First-principles data

1. Heusler TiCo2Sn (space group Fm-3m): GGA-PBEsol lowest q = 0 optical phonon frequency ν_opt (minus sign if imaginary) 201.4 cm^-1